DFT results

## AgCu2Sn (P21/m), (010) surface, 6.5 Å film
DFT-LDA results
mean distance to the nearest neighbour: 2.603 Å
distance between the film's outermost nuclei: 4.742 Å
shortest distance between two atoms: 2.488 Å

## Si-II, (001) slab, 4.6 Å slab
DFT (PBEsol) results
mean distance to the nearest neighbour: 2.406 Å
distance between the film's outermost nuclei: 2.774 Å
shortest distance between two atoms: 2.372 Å

## 3R-WS2 (R3m), nanosheet, 1-layer slab
PBE+D3(BJ) results
mean distance to the nearest neighbour: 2.411 Å
height between the outermost atoms: 3.153 Å
lattice constant a: 3.159 Å

## ZrTiCu2 (P4/mmm), (110) surface, 4.4 Å film
DFT (PBE) results
mean distance to the nearest neighbour: 2.555 Å
distance between the film's outermost nuclei: 2.431 Å
shortest distance between two atoms: 2.497 Å

## Sb2SeTe2 (R3m), nanosheet, 1-layer slab
PBE+D3(BJ) results
mean distance to the nearest neighbour: 2.947 Å
height between the outermost atoms: 7.282 Å
lattice constant a: 4.160 Å

## GeSnC2 (R3m), (11-20) surface, 3.4 Å film
DFT (PBE) results
mean distance to the nearest neighbour: 1.757 Å
distance between the film's outermost nuclei: 2.419 Å
shortest distance between two atoms: 1.316 Å

## IrNiSi2 (Pmn21), (100) slab, 7.0 Å slab
DFT (PBE) results
mean distance to the nearest neighbour: 2.308 Å
distance between the film's outermost nuclei: 5.108 Å
shortest distance between two atoms: 2.245 Å

## WGeSi, (110)-oriented slab, around 12 angstroms thick, outermost germanium swapped out for carbon
DFT (PBE) results
mean distance to the nearest neighbour: 2.296 Å
height between the outermost atoms: 9.757 Å
distance from a replaced site to the nearest atom of the rest of the film: 1.883 Å

## scheelite-type AgReO4, (001) slab, 5.7 Å slab
r2SCAN meta-GGA results
mean distance to the nearest neighbour: 1.861 Å
distance between the film's outermost nuclei: 4.947 Å
shortest distance between two atoms: 1.731 Å

## MoSeTe (R3m), nanosheet, 2-layer
PBE+D3(BJ) results
mean distance to the nearest neighbour: 2.596 Å
height between the outermost atoms: 10.12 Å
mean spacing of the layers: 6.627 Å

## Ni2AlAs (Pmn21), (100) slab, 3.5 Å slab
DFT (PBE) results
mean distance to the nearest neighbour: 2.296 Å
distance between the film's outermost nuclei: 2.242 Å
shortest distance between two atoms: 2.269 Å

## Ga2AlAs2Sb (Pmn21), (100) slab, 6.2 Å slab
DFT (PBEsol) results
mean distance to the nearest neighbour: 2.487 Å
distance between the film's outermost nuclei: 4.800 Å
shortest distance between two atoms: 2.435 Å

## Hg3Zn2SeTe4 (Cm), (010) slab, 9.0 Å slab
DFT (PBE) results
mean distance to the nearest neighbour: 2.642 Å
distance between the film's outermost nuclei: 7.377 Å
shortest distance between two atoms: 2.424 Å

## NaGeNO (Pca21), (100) surface, 11.2 Å film
DFT (PBEsol) results
mean distance to the nearest neighbour: 1.894 Å
distance between the film's outermost nuclei: 9.678 Å
shortest distance between two atoms: 1.726 Å

## ThSbTe (P4/nmm), (100) slab, 10.9 Å slab
r2SCAN meta-GGA results
mean distance to the nearest neighbour: 3.186 Å
distance between the film's outermost nuclei: 9.410 Å
shortest distance between two atoms: 3.126 Å

## CdZnSe2 (P3m1), (11-20) slab, 8.2 Å slab
r2SCAN meta-GGA results
mean distance to the nearest neighbour: 2.460 Å
distance between the film's outermost nuclei: 6.911 Å
shortest distance between two atoms: 2.377 Å

## WSnTe4 (Imma), (110) slab, 11.1 Å slab
r2SCAN meta-GGA results
mean distance to the nearest neighbour: 2.708 Å
distance between the film's outermost nuclei: 9.906 Å
shortest distance between two atoms: 2.548 Å

## Ti2CN (P-3m1), (10-10) slab, 7.8 Å slab
DFT (PBE) results
mean distance to the nearest neighbour: 2.084 Å
distance between the film's outermost nuclei: 6.359 Å
shortest distance between two atoms: 2.049 Å

## B2 FeAl, (110) slab, 10.1 Å slab
DFT (PBEsol) results
mean distance to the nearest neighbour: 2.447 Å
distance between the film's outermost nuclei: 8.613 Å
shortest distance between two atoms: 2.383 Å

## BaMg2Sb2 (P-3m1), (10-11) surface, 7.4 Å film
DFT (PBE) results
mean distance to the nearest neighbour: 2.908 Å
distance between the film's outermost nuclei: 6.831 Å
shortest distance between two atoms: 2.720 Å

## D023 ZrAl3 (I4/mmm), (100) slab, 10.0 Å slab
DFT (PBEsol) results
mean distance to the nearest neighbour: 2.817 Å
distance between the film's outermost nuclei: 8.342 Å
shortest distance between two atoms: 2.781 Å

## TiMoCu2 (Pmn21), (100) slab, 8.8 Å slab
DFT (PBE) results
mean distance to the nearest neighbour: 2.506 Å
distance between the film's outermost nuclei: 7.413 Å
shortest distance between two atoms: 2.424 Å

## fcc Ti, (110) slab, 8.6 Å slab
DFT (PBEsol) results
mean distance to the nearest neighbour: 2.750 Å
distance between the film's outermost nuclei: 6.905 Å
shortest distance between two atoms: 2.721 Å

## Hf3AlN (Cmcm), (110) slab, 6.3 Å slab
DFT (PBEsol) results
mean distance to the nearest neighbour: 2.258 Å
distance between the film's outermost nuclei: 5.146 Å
shortest distance between two atoms: 2.033 Å